Computed values

Compound  System  Method  Remark  Result
F at the Σ7 (321)[-111] symmetric tilt grain boundary in fcc Ir  1.21 solute atoms per nm²  r2SCAN meta-GGA  this method missed its lab check  E_seg at the most stable site (reference: most stable site in bulk Ir, negative = bound) -1.66 eV
lateral N transport along the coincidence interface of the (111) face of Ir with the Si-terminated (111) face of 3C-SiC  matched at 4:3 surface cells, rotated by 30°, SiC strained by 1.9% and 1.9%  r2SCAN meta-GGA  this method missed its lab check; an idealized interface  segregation energy relative to the most stable site in bulk Ir (negative = favourable) -1.78 eV